{"formula": "spinel zinc rhodium oxide", "case": "temperature: 300", "xc": "GGA-PBEsol", "lattice thermal conductivity along the most conductive direction at 300 K from the Boltzmann transport equation with PBEsol [W m⁻¹ K⁻¹]": 45.16, "orientation-averaged κph at 300 K with all elements monoisotopic, from PBEsol Boltzmann transport [W m⁻¹ K⁻¹]": 46.99, "proportion of heat-carrying phonon scattering caused by 4-phonon interactions at 300 K (Peierls-Boltzmann equation, DFT-PBEsol) [%]": 7.6, "MFP above which phonons contribute half of κL at 300 K from the Boltzmann transport equation with PBEsol [nm]": 134.5, "lattice thermal conductivity along the a axis at 300 K from the Boltzmann transport equation with the PBEsol functional [W m⁻¹ K⁻¹]": 45.16, "κL along b at 300 K (BTE, PBEsol) [W m⁻¹ K⁻¹]": 45.16}